[r2SCAN+rVV10] HI adsorbate on a hydroxylated TiO2(001) anatase surface with a terminal OH coverage of 4.7 per nm², molecularly adsorbed at 0.78 per nm² (remark: the real surface's reconstruction is left out; at best metastable, as a reacted form is lower in r2SCAN+rVV10): deformation energy of the substrate = 0.03 eV, adsorbate deformation energy = 0.01 eV, interaction energy between the distorted adsorbate and distorted surface = -0.40 eV, nonlocal vdW term of the adsorption energy = -0.13 eV, ΔZPE of adsorption = 0.04 eV, highest harmonic wavenumber of the adsorbate = 1987 cm⁻¹